| Crystal | System | Functional | Remark | Result |
|---|---|---|---|---|
| cleavage of the CHClBr–H bond in gas-phase CH2ClBr | - | ωB97M-V//ωB97X-D3(BJ) | not checked against measurements | bond cleavage energy at 0 K 4.09 eV |
| a 3-atom Pd cluster on bare TiN(111), ending in Ti | lowest form found, unreacted with the surface | PBEsol | the same calculation in r2SCAN+rVV10 missed its lab check; includes a change of the slab's own moment; the slab's magnetism may be an artefact | energy per atom above the bulk-metal reference -0.74 eV; Eb = (E_slab + n E_atom − E_cluster/slab)/n 5.18 eV |